According to r2SCAN with HSE06 band edges, Cl on O's site in CoBO3 (space group R-3c) has an emission width at 300 K (hole capture at charge 0) of 0.27 eV.
According to r2SCAN+rVV10, a dilute S dopant in Bi5TiLa3 (space group P63/mcm, no. 193) (remark: it replaces Bi) has a heat of solution at saturation of 0.91 eV and a change of volume of -6.9 Å³ per solute atom.
According to DFT-r2SCAN, the (010) surface of Bi2Ge2O7 (space group C2/m, no. 12) (Bi-terminated, with 2 O beneath, from the bulk band edges) has an ionization energy of 5.60 eV.
At the DFT-r2SCAN level, the (001) surface of NdSeF (space group P4/nmm, no. 129) (Se-terminated, with Nd beneath) (remark: 4f levels left out) shows a tensile surface stress averaged over directions of 2.6 N/m.
According to DFT-HSE06, a complex of N replacing Se and N replacing Se in zinc-blende ZnSe (space group F-43m, no. 216) (remark: the host may rearrange around N_Se–N_Se(+2)) has a metastable transition level above valence band (+2/+1) of 1.47 eV and a metastable transition level below conduction band (+2/+1) of 0.95 eV.
According to DFT-HSE06, Ni on Cu's site in delafossite CuGaO2 (space group R-3m) has a transition level above valence band (+1/0) of 0.57 eV, a transition level below conduction band (+1/0) of 1.88 eV, a transition level above valence band (0/-1) of 2.38 eV and a transition level below conduction band (0/-1) of 0.07 eV.
According to DFT-r2SCAN, a neutral O vacancy defect in InOF (indium oxide fluoride) (space group Fddd, no. 70) (in the oxygen-rich limit) has a defect formation energy of 4.46 eV.
At the r2SCAN+rVV10 level, TlTiSbO4 (space group P21/m) shows a volume of 17.5 Å³/atom.
At the r2SCAN+rVV10 with HSE06 band edges level, N on S's site in Zn5Te4S (space group Imm2) shows a transition level above valence band (0/-1) of 0.05 eV and a transition level below conduction band (0/-1) of 1.92 eV.
According to DFT-r2SCAN, a neutral Sn vacancy defect in SnAu (space group Pnma, no. 62) (in the tin-rich limit) has a defect formation energy of 0.85 eV.
At the DFT-r2SCAN level, the (11-20) surface of Zn2SrF6 (space group P-31m, no. 162) (terminated by 2 F, with F beneath, from the bulk band edges) shows an electron affinity of 3.00 eV.
At the r2SCAN+U level, a random solid solution of MoxSn1−xO2 (x = 0.25) (space group P42/mnm, no. 136) shows a mixing energy of 10.4 meV/atom, an interaction parameter of 0.166 eV per shared site, a net spin moment of 0.17 μB/atom, a density of 6.70 g/cm³ and a volume above Vegard's law of 0.2 %.
According to r2SCAN+U, α-VO4Te has a nearest neighbours (V–O) of 1.69 Å and a nearest neighbours (Te–O) of 1.90 Å.
According to DFT-r2SCAN, a random solid solution of LaYxPd1−xO3 (x = 0.25) (space group Pnma, no. 62) has a mean nearest neighbour distances (Y–O) of 2.22 Å and a mean nearest neighbour distances (Pd–O) of 2.12 Å.
At the r2SCAN+rVV10 with HSE06 band edges level, Li replacing Hg in Cd2HgMgSe4 (space group I-42m, no. 121) shows a transition level above valence band (0/-1) of 0.11 eV and a transition level below conduction band (0/-1) of 1.50 eV.
At the r2SCAN with HSE06 band edges level, an O interstitial in Sr2GeO4 (strontium orthogermanate) (space group Pna21, no. 33) (at the allowed chemical potentials that minimize its formation energy) (remark: further charges may be stable) shows a formation energy with Fermi level in mid gap of 1.45 eV.